First-principles data

* a-In–Ga–Zn–O with cation ratio In:Ga:Zn = 3:1:1, In atom (bonded to 5 O and 1 H; to 6 O without the defect; 2.12 Å from the defect) at an O vacancy holding one H (charge +1; as H on metal; the missing O was bonded to 2 In and 2 Zn; nearest metals Zn at 1.9 Å, Zn at 1.9 Å, In at 2.1 Å, In at 2.5 Å and Zn at 3.7 Å): r²SCAN (remark: not checked against measurements; a learned potential made the glass; without the cell's charged background, about 0.2 eV higher per unit of positive charge; with the core hole its sign may differ) initial-state In 1s binding-energy shift (relative to its element's mean in the defect-free film) 0.41 eV, initial-state In 1s binding-energy shift (relative to the same atom without the defect) 0.24 eV
* non-crystalline In-Zn oxide of metal composition In:Zn = 1:1, In atom (bonded to 6 O; 3.84 Å from the defect) at an O vacancy with one H 2.2 Å away (charge -1; as H on metal; the missing O was bonded to 2 In and 1 Zn; the metals nearest to the vacant site are Zn at 1.7 Å, In at 1.7 Å, In at 1.9 Å, Zn at 3.1 Å and Zn at 3.5 Å): r²SCAN (remark: not checked against measurements; a learned potential made the glass; it may ionize in a larger cell; metals trap two of the electrons, and in HSE06 such forms are almost never as stable as charge +1; without the cell's charged background, about 0.2 eV higher per unit of positive charge; with the core hole its sign may differ) initial-state In 1s binding-energy shift (relative to its element's mean in the defect-free film) -0.30 eV, initial-state In 1s binding-energy shift (relative to the same atom without the defect) -0.10 eV